First-principles data

We ran r²SCAN on vacancy-mediated migration of Ti in tungsten semicarbide (W₂C) (space group P-31m) (W sublattice, paired with V_W, rich limits at the elemental references or the onset of spontaneous vacancy formation, other compounds not considered) (remark: this method missed its lab check; diffusion in real samples may be far faster) and found that its activation energy for diffusion including vacancy formation in the tungsten-rich limit is 4.44 eV and its activation energy for diffusion including vacancy formation in the carbon-rich limit is 4.40 eV.
When vacancy-mediated migration of Ni in titanium diboride (TiB₂) (space group P6/mmm) (Ti sublattice, paired with V_Ti, rich limits at the elemental references or the onset of spontaneous vacancy formation, other compounds not considered) is calculated with RPBE on r2SCAN geometries (remark: the same calculation in r2SCAN missed its lab check; may not be converged with the cell's size; an upper bound; diffusion in real samples may be far faster), the activation energy for diffusion including vacancy formation in the titanium-rich limit is 9.38 eV and the activation energy for diffusion including vacancy formation in the boron-rich limit is 6.27 eV.